Computed values

WIr<sub>2</sub>Rh (space group Amm2), V<sub>W</sub><sup>×</sup> (site 2 of 2), 32-atom cell | HSE06 | DOS within ~0.4 eV of E<sub>F</sub>: 0.411 states/eV per atom
Hg<sub>2</sub>SiS<sub>4</sub> (space group I-4), Al<sub>Hg</sub> (site 2 of 2), 1 in 10 | HSE06 (remark: doubtful: it includes the strain energy of another functional's geometry) | ΔE<sub>sub</sub>: -0.8 eV
MnBiSe2Br, (001) film, about 13 Å thick, with As for the outermost Bi | PBEsol | average nearest-neighbor distance ⟨d<sub>NN</sub>⟩: 2.569 Å | vertical distance between the top and bottom atoms: 10.68 Å | substituent–host nearest-neighbor distance in the film: 2.362 Å
L21 ScNi<sub>2</sub>Ga, V<sub>Ni</sub><sup>×</sup>, 32-atom cell, from the pure elements | r2SCAN | E<sub>form</sub>: 0.4 eV
Sc<sub>5</sub>Si<sub>2</sub>Te<sub>2</sub>, (001)-oriented film, about 11 Å thick (on the ordered crystal's own axes) | HISS | calculated band gap E<sub>g</sub>: 0.0 eV
In<sub>4</sub>S<sub>2</sub>Se<sub>3</sub>Te (space group Pm), ultrathin sheet, 1 layer | SG4 (remark: doubtful) | EA: 5.2 eV
Sn<sub>3</sub>Ge<sub>2</sub>Se<sub>10</sub> (space group P-3m1), Pb<sub>Sn</sub> (site 2 of 2), 1 in 9 | SCAN+rVV10 | DOS within ~0.4 eV of E<sub>F</sub>: 0.345 states/eV per atom
Cd2Hg2Mg3Zn3Se10 (space group Pm) | PET-OMAD-S (machine-learned potential) | isotropic shear modulus μ (Hill approximation): 16.72 GPa | Young's modulus (Voigt–Reuss–Hill average): 45.25 GPa | Γ-point frequency of the computational cell's topmost phonon branch: 295.6 cm⁻¹ | E<sub>mix</sub> (ref. CdHgZn<sub>3</sub>Se<sub>5</sub> and CdHgMg<sub>3</sub>Se<sub>5</sub>, both R3m): 4.350 meV/atom | Poisson's ratio (Voigt–Reuss–Hill average): 0.354 | longitudinal sound velocity v<sub>l</sub> (polycrystalline): 3.696 km s⁻¹
TaZn<sub>8</sub>(100) (space group I4/mmm), 16.3 Å film | PBEsol | DOS within ~0.2 eV of E<sub>F</sub>: 0.365 states/eV per atom
La<sub>2</sub>AuSb<sub>4</sub> (space group P-4m2), V<sub>Au</sub><sup>×</sup>, 28-atom cell, from the pure elements | HSE06 (remark: doubtful: it includes the strain energy of another functional's geometry) | E<sub>form</sub>: 1.2 eV
Y<sub>6</sub>Ga<sub>2</sub>Al(10-10) (space group P-62m), 6.7 Å film | HSE12s | DOS within ~0.2 eV of E<sub>F</sub>: 0.999 states/eV per atom
Hf4GeC2S (space group P-6m2) | HSE06 | DOS within ~0.4 eV of E<sub>F</sub>: 0.251 states/eV per atom
Hf<sub>3</sub>Pt<sub>2</sub>PdZnIn<sub>2</sub> (space group Cm), Zn<sub>Hf</sub><sup>×</sup> (13-fold site), 27-atom cell, from the pure elements | MACE-MPA-0 (machine-learned potential) (remark: doubtful: a label or description may not fit the structure that was computed) | E<sub>form</sub>: 1.3 eV
RbK2PtO4 (space group I-4m2) | WC | DOS within ~0.2 eV of E<sub>F</sub>: 1.530 states/eV per atom
BaBF5 (space group Pmn21), (100) surface, 9.9 Å film | PBEsol | E<sub>vac</sub> − E<sub>VBM</sub>: 8.0 eV
ScZrTiAl(100) (space group P4/nmm), 10.4 Å film | WC | work function Φ: 3.6 eV
BaCrS3 (space group P63/mmc) | SevenNet-l3i5 (machine-learned potential) | formation enthalpy: -1.2 eV/atom
chalcopyrite AgInSe2 (space group I-42d), (110) surface, 4.3 Å film | PBEsol | calculated band gap E<sub>g</sub>: 1.8 eV; vs expt.: bulk AgInSe2 (chalcopyrite, I-42d): band gap 1.24 eV (direct)
ScIBr (space group P2<sub>1</sub>/m), ultrathin sheet, 4 layers | r2SCAN+D3(BJ) | work function Φ: 3.3 eV
Cs2RbTaS2Se2 (space group Fmm2) | MACE-MPA-0 (machine-learned potential) | formation enthalpy: -1.2 eV/atom
VPt<sub>8</sub> (space group I4/mmm) | MACE-MPA-0 (machine-learned potential) | bulk modulus B: 267 GPa
TaNbCAs (space group P-3m1) | r2SCAN | length of lattice vector a: 3.340 Å | c: 11.83 Å
AuCu<sub>2</sub>SiS<sub>4</sub> (space group I-42m) | MACE-MPA-0 (machine-learned potential) | formation enthalpy: -0.3 eV/atom
Pt12Pd3Ga (space group P4/mmm) | MS1 | DOS within ~0.4 eV of E<sub>F</sub>: 1.223 states/eV per atom